DFT results

- ordered SiTe0.5S1.5 (space group Cm): optPBE-vdW (remark: doubtful: the cell and its end members may not have kept one structure) energy relative to the composition-weighted average of SiS2 and SiTe2 in their Ibam forms 24.20 meV atom⁻¹
- SiTeS (space group Ima2): HSE06+D3 (remark: doubtful: the cell and its end members may not have kept one structure) energy relative to the composition-weighted average of SiS2 and SiTe2 in their Ibam forms 29.90 meV atom⁻¹